DFT results

Calculations on PtAsF (space group P3m1) (at 2 GPa) with HSE06 yield a computed band gap of 0.82 eV.